DFT results

[r²SCAN] orthorhombic FeRuRh4 (space group Pmmm): states at the Fermi level = 1.04 per eV per atom
[r²SCAN] monoclinic BiGaTi2S6 (space group P2_1/m): states at the Fermi level = 0.14 per eV per atom
[r²SCAN] tetragonal Ca2ScPt4Al3 (space group P-4m2): states at the Fermi level = 0.55 per eV per atom
[r²SCAN] orthorhombic Y2PtAg (space group Pmc2_1): states at the Fermi level = 0.59 per eV per atom
[r²SCAN] Ca2Pt2P (space group C2/c): states at the Fermi level = 0.40 per eV per atom
[r²SCAN] CoNi2P (space group Pnma): states at the Fermi level = 0.38 per eV per atom
[r²SCAN] monoclinic Cu3Au8 (space group C2/m): states at the Fermi level = 0.28 per eV per atom
[r²SCAN] Hf2IrGe2 (space group C2/m): states at the Fermi level = 0.44 per eV per atom